DFT results

* amorphous In-Ga-Zn oxide (In:Ga:Zn = 2:1:1), In atom (bonded to 5 O; 3.63 Å from the defect) at an O vacancy (charge +2; the missing O was bonded to 1 In and 2 Ga; nearest metals In at 2.1 Å, Ga at 2.6 Å, Ga at 2.7 Å, Zn at 3.2 Å and In at 3.3 Å): DFT (r2SCAN) (remark: not checked against measurements; a learned potential made the glass; without the cell's charged background, about 0.2 eV higher per unit of positive charge; with the core hole its sign may differ) In 1s BE shift (initial state only) vs. mean In BE of the defect-free film -0.43 eV, defect-induced initial-state shift in the In 1s binding energy of the same atom -0.66 eV
* polar o-Hf0.5Zr0.5O2 with 6.25% of the cations replaced by Ti, clamped to the polar phase's (001) plane at -1% biaxial strain, in its own lowest orientation, one quasi-random Hf15Zr15Ti2O64 cell: HSE06 on r2SCAN+rVV10 geometries (remark: not checked against measurements) HOMO energy relative to the polar Pca2_1 film, anion-aligned 0.00 eV, conduction band edge relative to that of the polar Pca21 film, with levels aligned at the anions 0.00 eV
* alpha-Al2O3 (R-3c), Sb on Al's site, charge +1, spin 1/2, about C3 symmetry, nucleus: Sb with 6 O at 2.03 to 2.11 Å, part of the defect and with the most spin: DD-PBE0 on HSE06 geometries (remark: this charge is never the stable one; the isotropic part lacks core polarization) A_iso(¹²¹Sb) 17543 MHz, anisotropic ¹²¹Sb hyperfine constant b (A∥ = a + 2b) 57.0 MHz
* H-covered Si(001) with 2×1 reconstruction, in which the first atom is dimerized with one Sb atom, reaction H* + H* → H2(g) (recombinative desorption) at neighbouring atoms of two dimers in one row (Si-H and Si-H), no H on Sb, 2.36 nm² cell: HSE06-D3(BJ)//r2SCAN+rVV10 (remark: not checked against measurements) overall reaction energy, products separated 2.34 eV, surface reaction energy excluding product desorption 2.26 eV, E_des (product) 0.08 eV